First-principles data

F on O's site in amorphous In-Ga-Zn oxide (In:Ga:Zn = 2:3:1), at an O site originally bonded to Ga at 1.86 Å, Ga at 2.06 Å, In at 2.20 Å, In at 2.23 Å by DD-PBE0 (remark: a learned potential made the glass; not checked against measurements; one site in one model; includes a lasting rearrangement of the glass) => charge-state transition level (+/-) under the CBM 0.02 eV
interstitial O in amorphous In-Ga oxide (In:Ga = 1:1), at a site where it rests at charge 0 as a peroxide ion, with O bonded to In at 2.17 Å, In at 2.19 Å, and O bonded to Ga at 1.96 Å, Ga at 2.20 Å, In at 2.29 Å by DFT (r2SCAN) (remark: a learned potential made the glass; not checked against measurements, and a related check on crystals missed; the RPA puts such levels lower in energy; one site in one model) => charge-state transition level (0/2-) under the CBM 0.87 eV
self-trapped holes (a peroxide at charge +2) in amorphous Ga2O3, on atoms within a few Å of an O site at the top of the valence band, originally bonded to Ga at 1.80 Å, Ga at 1.87 Å, Ga at 2.13 Å by DFT (r2SCAN) (remark: a learned potential made the glass; not checked against measurements, and a related check on crystals missed; one site in one model) => charge-state transition level (2+/0) under the CBM 2.44 eV, charge-state transition level (2+/0) referenced to the VBM 0.08 eV
one F atom replacing one O atom in amorphous In-Zn oxide (In:Zn atomic ratio 1:2), at an O site with original Zn–O bonds of 1.96 and 2.03 Å and In–O bonds of 2.06 and 2.46 Å by HISS (remark: a learned potential made the glass; not checked against measurements; one site in one model) => charge-state transition level (+/-) under the CBM -0.50 eV